a-InGaZnO4 (low density, 4.75 g/cc), Zn atom (bonded to 4 O; 3.92 Å from the defect) at an O vacancy (charge +2; the missing O was bonded to 1 In and 3 Zn; nearest metals In at 2.0 Å, Zn at 2.0 Å, Zn at 2.3 Å, Zn at 3.1 Å and Zn at 3.2 Å) | LAK on r²SCAN geometries (remark: such values missed their lab check; a learned potential made the glass) | zinc-67 quadrupolar coupling C_Q: 39.6 MHz